Computed values

[rev-vdW-DF2] MnFeCl4 (space group C2/m), two-dimensional (2D) nanosheet, 1 ML: net magnetization = 1.5 μ_B/atom
[r²SCAN+rVV10] TlGaSeTe (space group P3m1), two-dimensional (2D) nanosheet, 1 ML (remark: doubtful): CBM depth below vacuum = 3.8 eV
[r²SCAN+D4] Lu2S3(0001) slab (space group R-3c), 6.0 Å thick film: VBM depth below vacuum = 4.9 eV
[GGA-PBE] Ca3SSe2 (space group P-6m2): directionally averaged hole effective mass (harmonic mean) = 0.609 m_0, Voigt–Reuss–Hill shear modulus = 30.05 GPa, polycrystalline Young's modulus (Hill) = 74.98 GPa, elastic stiffness c11 = 88.73 GPa, elastic stiffness c12 = 30.51 GPa